DFT results

According to r²SCAN+rVV10 shifted to the HSE06 gap, TcK2OCl5 (Pnma) has a computed absorption onset energy minus bandgap of 0.03 eV, an optical absorption edge at 10 μm⁻¹ (direct transitions only) of 3.68 eV, a coefficient of direct absorption for 589 nm light of 0.00 per μm and an ideal solar cell efficiency η (thickness L = 0.5 μm, direct absorption) of 10.9 %.
According to r²SCAN shifted to the HSE06 gap+SOC, bismuth copper oxide (BiCuO2) (R-3m) has a computed absorption onset energy minus bandgap of 1.33 eV, an optical absorption edge at 10 μm⁻¹ (direct transitions only) of 3.30 eV, a coefficient of direct absorption for 589 nm light of 0.00 per μm and an ideal solar cell efficiency η (thickness L = 0.5 μm, direct absorption) of 4.1 %.
At the r²SCAN shifted to the HSE06 gap level, Ag2AcBSe4 (I222) shows a computed absorption onset energy minus bandgap of 1.37 eV, an optical absorption edge at 10 μm⁻¹ (direct transitions only) of 2.65 eV, a coefficient of direct absorption for 589 nm light of 0.64 per μm and an ideal solar cell efficiency η (thickness L = 0.5 μm, direct absorption) of 9.2 %.
At the r²SCAN shifted to the HSE06 gap level, LaP6N12H4 (Aem2) shows a computed absorption onset energy minus bandgap of 0.33 eV, an optical absorption edge at 10 μm⁻¹ (direct transitions only) of 1.91 eV, a coefficient of direct absorption for 589 nm light of 5.7 per μm and an ideal solar cell efficiency η (thickness L = 0.5 μm, direct absorption) of 23.3 %.